{"formula": "[Pt(C2H8N2)(OH)(H2O)]⁺(aq)", "case": "square planar, singlet, ligand bound by 2 amine N; ligand, in any protonation state: ethylenediamine", "xc": "B3LYP-D4/C-PCM with 12 explicit outer waters", "mean platinum–amine nitrogen bond length [Å]": 2.046, "average platinum–hydroxide bond distance [Å]": 2.054, "mean Pt–O(aqua) distance [Å]": 2.093, "number of hydrogen bonds donated to outer-sphere water molecules": 7, "count of accepted hydrogen bonds from outer-sphere water": 3}